First-principles data

crystal & symmetry & case & theory & remark & surface energy γ [J m⁻²] \\
\hline
tetragonal YSc$_2$Ir$_3$ & P4/mmm & (110)-oriented surface, film 9.2 angstroms in thickness & SOGGA & doubtful: it includes the strain energy of another functional's geometry & 1.97 \\
orthorhombic Ba$_2$CdP$_2$ & Cmc2$_1$ & (100)-oriented surface, film 8.9 angstroms in thickness & r2SCAN & - & 0.83 \\